| Crystal | Symmetry | Theory | Bulk modulus [GPa] |
|---|---|---|---|
| Zr₅Sn₂Si | I4/mcm | r2SCAN meta-GGA | 118 |
| TaAsO₅ | C2 | r2SCAN meta-GGA | 40 |
| Ni₅Zn₂B₂As | P4/mbm | r2SCAN meta-GGA | 178 |
| YNi4In | F-43m | r2SCAN meta-GGA | 148 |
| CoRhGa₂ | P4/mmm | r2SCAN meta-GGA | 192 |
| Co6GaAlB6 | Cmcm | r2SCAN meta-GGA | 215 |
| Cs₄ZnSe₃ | P1̄ | r2SCAN+rVV10 | 14 |
| Ti₅N₄ | P1̄ | r2SCAN meta-GGA | 244 |